Calculated properties

| formula | space group | case | theory | remark | result |
|---|---|---|---|---|---|
| NiCuAg2 | #12 | - | DFT (PBEsol) | - | magnetization M 0.05 Bohr magnetons per atom |
| CaLaZn | #107 | - | hybrid DFT (HSE06) | - | lowest zone-center optical phonon frequency (negative if imaginary) 101.0 cm⁻¹ |
| NbCoGe | #186 | - | DFT (PBEsol) | - | lowest zone-center optical phonon frequency (negative if imaginary) 138.5 cm⁻¹ |
| AlNi2In | #194 | - | hybrid DFT (HSE06) | - | theoretical energy band gap 0.00 eV |
| CdHg3ZnS5 | #160 | external pressure of 1 GPa | GW (G0W0@r2SCAN) | - | theoretical energy band gap 0.75 eV |
| AgCu2GaO4 | I-42m | - | vdW-DF-cx | doubtful: it relaxed to a cell whose proportions differ from the given one's by over 8% | near-Fermi-level density of states (DOS, window half-width ≈ 0.2 eV) 0.683 states/eV per atom; largest single-site spin moment (m_max) 0.000 μ_B |
| RbPtO6I | #149 | - | DD-RSH-CAM | - | theoretical minimum direct energy gap 5.860 eV |
| Cd2Be2S3Se | #38 | - | DFT (r2SCAN) | - | me* 0.24 mₑ |
| Au2MgSiS4 | #31 | - | PET-MAD-S 1.6 (machine-learned potential) | - | mean atomic volume 21.8 Å3/atom |
| Mn2InSn | #123 | - | PBEsol+SOC | not the ground state | near-Fermi-level density of states (DOS, window half-width ≈ 0.2 eV) 0.706 states/eV per atom; largest single-site spin moment (m_max) 2.953 μ_B; magnitude of the largest atomic orbital magnetic moment 0.032 μ_B |
| Ti2Te | #194 | using the Pt2Te cell parameters | r2SCAN+rVV10 | - | near-Fermi-level density of states (DOS, window half-width ≈ 0.2 eV) 0.780 states/eV per atom; spin polarization near the Fermi level -48.91 %; largest single-site spin moment (m_max) 0.866 μ_B |
| TaPd | P4/nmm | - | SCAN | - | near-Fermi-level density of states (DOS, window half-width ≈ 0.2 eV) 0.493 states/eV per atom; mean Fermi speed 4.984 10⁵ m/s |
| KLiMgS2 | #119 | - | TPSSh | - | theoretical minimum direct energy gap 4.362 eV |
| SrMgIn2Al | #119 | - | DFT (r2SCAN) | - | mean atomic volume 26.3 Å3/atom |
| TiVB4 | #191 | SL with (m, n) = (2, 2) | DFT (PBEsol) | - | phonon-limited in-plane resistivity ρab at 300 K 9.711 μΩ cm; ρph(300 K) along c 13.55 μΩ cm; electron-phonon interaction constant lambda 0.262; mean free path of electrons at 300 K 12.12 nm |
| RhRu | #221 | - | PBEsol+DMFT | - | largest paramagnetic-state d-shell local moment at long times 0.495 μ_B; largest instantaneous d-shell magnetic moment 1.707 μ_B; quasi-particle mass in units of the bare band mass 1.486 |